Simulation summary

formula & symmetry & system & theory & result \\
\hline
orthorhombic V$_3$WSi$_2$ & Fmm2 & in the unit cell of Ta$_3$WSi$_2$ & DFT (r2SCAN) & density of states within about 0.2 eV of the Fermi level 1.021 states/eV per atom; Drude plasma energy (mean over directions) 2.909 eV; resistivity times mean free path, ρλ (mean over directions) 14.15 10⁻¹⁶ Ω m² \\
cubic TiAu$_3$ & Pm-3m & - & DFT (LDA) & density of states within about 0.2 eV of the Fermi level 1.567 states/eV per atom; mean Fermi velocity 2.079 10⁵ m/s; spin polarisation near the Fermi level 46.82 %; largest spin moment on one atom 1.027 μB \\
monoclinic tungsten diarsenide & C2/m & (001) biaxial strain, ε$_∥$ = +1%, ε$_⊥$ = 0 & optB86b-vdW & density of states within about 0.2 eV of the Fermi level 0.412 states/eV per atom \\
orthorhombic Mg$_2$GaSi & Amm2 & -2.25% uniaxial deformation along [100], cell otherwise fixed & DFT (r2SCAN) & density of states within about 0.2 eV of the Fermi level 0.163 states/eV per atom; mean Fermi velocity 10.06 10⁵ m/s; energy relative to the unstrained cell 4.427 meV/atom; uniaxial stress, positive in tension -3.422 GPa \\
Ni4Zn3Al & I4/mmm & at 5 GPa & r2SCAN+rVV10 & density of states within about 0.2 eV of the Fermi level 0.322 states/eV per atom \\
cubic TiV$_2$Au & F-43m & in the unit cell of TiV$_2$Ir & hybrid DFT (HSE06) & density of states within about 0.2 eV of the Fermi level 0.917 states/eV per atom; mean Fermi velocity 2.876 10⁵ m/s \\
orthorhombic CoSn$_4$ & Ccce & in the unit cell of AuSn$_4$ & DFT (LDA) & density of states within about 0.2 eV of the Fermi level 0.596 states/eV per atom \\
Mo2Ge & P4/nmm & on the lattice of Ti2Ge & WC & density of states within about 0.2 eV of the Fermi level 0.838 states/eV per atom \\
tetragonal BaMgAlSn$_2$ & I-4m2 & applied [001]–[100] shear of +2.25% & DFT (LDA) & density of states within about 0.2 eV of the Fermi level 0.409 states/eV per atom; energy relative to the unstrained cell 0.685 meV/atom; shear stress 0.350 GPa \\
CoPdAg2In & P3m1 & +1.6% biaxial strain in the (0001) plane & LDA (VWN) & density of states within about 0.2 eV of the Fermi level 1.363 states/eV per atom; spin polarisation near the Fermi level -73.02 %; largest spin moment on one atom 1.800 μB \\
tetragonal Ca$_2$CuAuO$_4$ & P4/mmm & - & optB86b-vdW & density of states within about 0.2 eV of the Fermi level 0.689 states/eV per atom \\
orthorhombic TiAg$_2$ & Cmmm & - & rVV10 & density of states within about 0.2 eV of the Fermi level 0.933 states/eV per atom; spin polarisation near the Fermi level 21.30 %; largest spin moment on one atom 1.050 μB \\